Calculated properties

| Formula | Space group | Case | Theory | Remark | Formation energy [eV/atom] |
|---|---|---|---|---|---|
| InSbTe2 | P4/mmm | - | MS-B86bl | doubtful | -0.1 |
| Sc3PTe2 | I4/mmm, no. 139 | - | DFT (PBEsol) | - | -1.3 |
| V2H | C222, no. 21 | - | PET-OMAD-S (machine-learned potential) | - | -0.2 |
| CaCdF4 | Pmmn | 2 + 2 superlattice | PET-MAD-S 1.6 (machine-learned potential) | - | -3.4 |
| CdCsP | P-6m2, no. 187 | - | HSE06 hybrid DFT | - | -0.4 |
| CuRhHf4 | P4/mmm, no. 123 | - | PET-MAD-S 1.6 (machine-learned potential) | - | -0.4 |
| BeMg3As2O | P4/mmm, no. 123 | - | TPSS | - | -0.8 |
| Ag2MgSc3 | P4/mmm, no. 123 | - | PET-MAD-S 1.6 (machine-learned potential) | - | -0.2 |
| AgCa3 | P-6m2, no. 187 | - | BEEF-vdW | - | -0.1 |
| MoZr3C2N2 | P-6m2, no. 187 | - | DFT (PBEsol) | - | -1.2 |
| In2Ba3O5Se | P4/mmm, no. 123 | - | LAK | doubtful: it includes the strain energy of another functional's geometry | -2.4 |
| B6AsP3Sb2 | P1, no. 1 | - | r2SCAN+D3(BJ)-ATM | doubtful: it includes the strain energy of another functional's geometry | -0.1 |
| Al3ZnLa2 | R-3m, no. 166 | - | HSE06 hybrid DFT | - | -0.5 |
| TiPtS2Se2 | C2/m | - | rVV10 | - | -0.7 |
| ordered In0.4Ga0.2Al0.4P | I-4m2, no. 119 | - | r2SCAN meta-GGA | - | -0.5 |
| W4SiC2P | P-6m2, no. 187 | - | BEEF-vdW | - | 0.1 |
| HfZr3C2As2 | P3m1 | - | DFT (PBEsol) | - | -1.1 |
| SnZnTi2 | P4/mmm, no. 123 | - | DFT (PBEsol) | - | -0.3 |
| Au3Nb | Pmmn, no. 59 | - | HSE06 hybrid DFT | - | 0.0 |
| Cd4SeTe3 | P3m1 | - | PET-OMat-S (machine-learned potential) | - | -0.5 |
| NaRbBi2S4 | C2 | - | r2SCAN meta-GGA | - | -0.8 |
| SnZnHf4O2 | P-6m2, no. 187 | - | r2SCAN meta-GGA | doubtful: it relaxed to a cell whose proportions differ from the given one's by over 8% | -1.2 |
| ScGaAl2N4 | Pm | - | PET-MAD-S 1.6 (machine-learned potential) | - | -1.4 |
| VW3GeSi7 | P4mm, no. 99 | - | PET-MAD-S 1.6 (machine-learned potential) | - | -0.3 |
| AgAuZrMg | F-43m, no. 216 | - | TPSS | doubtful: it includes the strain energy of another functional's geometry | -0.4 |
| Ca3Ag2Al | P4/mmm | - | MACE-MPA-0 (machine-learned potential) | - | -0.3 |
| PbSn3Ge8 | Cm, no. 8 | - | r2SCAN meta-GGA | - | 0.1 |
| Al2InNSb2 | Cm, no. 8 | - | r2SCAN-L | - | -0.3 |
| ordered LaInSi1.5Ge0.5 | P3m1, no. 156 | - | MACE-MPA-0 (machine-learned potential) | - | -0.4 |
| CdHg2ZnS3Se | Pm | - | HSE06 hybrid DFT | - | -0.5 |
| Ca10CuAg | I4/mmm | - | r2SCAN+SOC | - | 0.0 |
| Ba2Pt3 | R-3m | - | DFT-LDA | - | -0.6 |